Computed values

| crystal | symmetry | system | functional | E_vac − E_VBM [eV] |
|---|---|---|---|---|
| Ga2AsSb | Pmn21 | (100) surface, 4.2 Å film | HISS | 5.67 |
| MgCN2 (11-20) surface | P6_3/mmc | 4.9 Å thick film | SCAN+rVV10 | 5.17 |
| BeO | P63/m | (0001) surface, 8.3 Å film | HSE06 | 8.57 |
| Cd4S3Se | C2/m | (010) surface, 7.7 Å film | PBEsol | 5.13 |